First-principles data

HSE predicts that a nearest-neighbor P_Ge–O_i pair in zinc blende SiGe (an ordered alloy, charge 0, spin 1/2, about Cs symmetry, nucleus: O with 1 P at 1.59 Å and 1 Si at 1.64 Å, part of the defect, 1.59 Å from the atom with the most spin) (remark: this charge is never the stable one; probably depends on the cell's size; sensitive to the k-mesh) has a p-projected spin magnetization within the atom's PAW sphere of -0.001 electrons.
GGA-PBEsol predicts that the band of the scissor of NH2 bonded to Hf and Si (3 modes per cell) at the reacting site after the step N-H* + HfCl4 → N-HfCl3* + HCl on β-Si3N4(0001) with 6.0 NH2 and 6.0 NH per nm² (1.5 nm² cell) (remark: such values missed their lab check in r2SCAN+rVV10; the product may have lower forms) has a mean harmonic wavenumber weighted by IR intensity of 1490 1/cm.
ωB97M-V/C-PCM//B3LYP-D4 predicts that Ge–O bond cleavage in Ge(SiH3)3-OH (a cluster model of SiGe) by HF in aqueous solution (direct reaction in 1 M etchant without forming an adduct, 3 extra explicit solvent waters) (remark: this method missed its lab check) has an effective activation Gibbs energy at 25 °C (maximum rise above the lowest preceding minimum, reactants included) of 78.3 kJ/mol and a log10 of the Eyring rate constant per bond (s⁻¹) at 25 °C and 1 M etchant of -0.9.
r²SCAN gives a Si dangling bond (backed by three Si, a centre of the Pb family) near the interface of SiO2/Si(001) interface (0.9 Å into the Si from interface 1, total charge 0, reaction: Si-H + H′2 → Si-H′ + HH′) (remark: one path at one site in one model; the same calculation in HSE06 missed its lab check) an energy of the initial state with respect to a lone neutral passivated site and a free H2 molecule of 0.10 eV, a saddle-point energy measured from the neutral passivated site and a gas-phase H2 molecule at infinite separation of 2.74 eV and an E_FS relative to isolated neutral passivated site + H2(g) of 0.24 eV.
PBE0-D3(BJ) on r2SCAN+rVV10 geometries predicts that the reaction Hf-O + NH3 → Hf-NH2 + H-O of one molecule with one Hf-O bond in amorphous Hf2Si2O5N2 (at one 1.96 Å bond picked for a low product, with the attacked Hf bonded to 6 O, and the leaving O to 2 Hf at an angle of 147° to the bond) (remark: a learned potential made the glass; the attacked bond doesn't fully break) has a computed transition-state band gap at Γ of 4.92 eV and a computed Γ–Γ gap of the periodic cell in the product configuration of 5.04 eV.
HSE06 ΔSCF on r2SCAN geometries gives a nearest-neighbor Al_C–As_C pair in diamond (C) (charge +2, atom: C with 3 C at 1.52 to 1.55 Å and 1 As at 1.83 Å, 1.8 Å from the defect) (remark: such values missed their lab check; one k-point can split like atoms by about 0.3 eV) a C 1s binding energy shift with respect to the pristine bulk of 0.99 eV.
RPBE predicts that Si substituting for Ti at the Σ3 (112)[1-10] symmetric tilt grain boundary in rock-salt TiN (1 solute atom per 0.88 nm²) (remark: not checked against measurements) has an E_seg at the most stable segregation site, relative to a substitutional site in bulk TiN (negative if bound) of -0.88 eV.
harmonic transition-state theory on RPBE//rev-vdW-DF2 gives the reaction Ni(EtCp)2* → Ni(EtCp)* + (EtCp)* on Al/Ni-terminated NiAl(110) precovered with 4.9 C2H5 per nm² (1.64 nm² of surface per periodic cell) (remark: only an estimate, as no saddle converged; may be too fast, as any rise to the separated fragments isn't counted; the reactant is unbound in this method, so this means little) a log10 of the forward rate coefficient in s⁻¹ at 200 °C of -16.3, a log10 of the forward rate coefficient in s⁻¹ at 300 °C of -11.4 and a log10 of the forward rate coefficient in s⁻¹ at 400 °C of -7.9.
r²SCAN gives an O atom (neighbours Zn at 1.95 Å (which has 5 O), Zn at 1.97 Å (4 O), Zn at 2.00 Å (5 O), In at 2.14 Å (6 O); 3.02 Å from the defect) at an O vacancy with one H 2.7 Å away (charge 0; as H on metal; the missing O was bonded to 1 In and 3 Zn; the metals nearest to the vacant site are Zn at 1.8 Å, Zn at 1.9 Å, Zn at 1.9 Å, In at 2.6 Å and In at 2.9 Å) in non-crystalline In-Zn oxide of metal composition In:Zn = 1:2 (remark: not checked against measurements; a learned potential made the glass; it may ionize in a larger cell; this form is never the stable one in HSE06) a contact hyperfine parameter for O-17 of -32.0 MHz, a smallest-magnitude principal value of the ¹⁷O hyperfine tensor of -25.3 MHz, a ¹⁷O hyperfine coupling A_yy (intermediate-magnitude principal value) of -25.4 MHz and a principal ¹⁷O hyperfine coupling constant of largest magnitude of -45.4 MHz.
rev-vdW-DF2//r2SCAN+rVV10 gives SiH3(NMe2) adsorbed on bare monoclinic ZrO2(001) (non-dissociative adsorption, θ = 0.93 nm⁻²) (remark: not checked against measurements; the surface is metastable, as it has a lower form; at best metastable, as a reacted form is lower in r2SCAN+rVV10) an adsorbate binding energy E_b (more negative = stronger binding) of -1.64 eV.
RPBE//rev-vdW-DF2 gives SiH2Cl2* → SiH2Cl* + Cl* over Si-terminated tetragonal WSi2(112) in the presence of 4.0 N(CH3)2 per nm² (1.24 nm² of surface per periodic cell) (remark: the barrier may be too high, as the path starts above the reactants' lowest state; the reactant is unbound in this method, so this means little) an activation energy from the adsorbed reactant of 2.02 eV.
ωB97M-V//ωB97X-D3(BJ) gives gaseous GaMe2(hmds) (name: (bis(trimethylsilyl)amido)dimethylgallium) a vertical IP of 8.31 eV.
RPBE on r2SCAN geometries gives vacancy-mediated migration of Zn in ZrC (Fm-3m, #225) (substituting for C, as a complex with a vacant C site) (remark: not checked against measurements; activation energies built on it missed their lab check) an E_m (3D) of 3.01 eV and a highest saddle-point energy for solute jumps, relative to the most stable solute–vacancy pair of 1.69 eV.
TASK on r2SCAN geometries predicts that Te-doped InN (P63mc, 2.78% of N sites substituted, 8.9×10²⁰ cm⁻³) (periodic dopants in charge state q = 0, undoped lattice parameters from r2SCAN, w/o SOC) (remark: not checked against measurements) has a Fermi level position above the conduction band edge of the undoped host in the rigid-band approximation (RBA) at the same electron count of 1.530 eV and a Fermi-level density of states N(E_F) for the same number of electrons in rigid host bands of 1.5e+21 per eV per cm³.
r2SCAN on HSE06 geometries predicts that a nearest-neighbor As_N–As_N pair in hexagonal GaN (charge +1, spin 1/2, about Cs symmetry, nucleus: Ga with 4 N at 1.95 to 1.96 Å, 3.31 Å from the atom with the most spin, mean of 2 alike) has a nuclear quadrupole coupling constant (NQCC) of gallium-69 of 5.13 MHz and a site spin magnetisation (Voronoi-cell integration) of 0.001 electrons.
r2SCAN ΔSCF on HSE06 geometries gives a Ga atom (bonded to 5 O at 1.84 to 2.07 Å; 2.3 Å from the defect's centre; 6.9 Å into the β-Ga2O3 from the other interface) at an O vacancy (charge +2; 6.0 Å into the β-Ga2O3 from the interface) in a stack of amorphous Al2O3 on β-Ga2O3(-201) (remark: atoms' shifts narrowly missed their lab check; one small model of the interface; the glass has partly ordered) a Ga 2p core-level shift (CLS) relative to the mean line inside the defect-free β-Ga2O3 of 0.80 eV.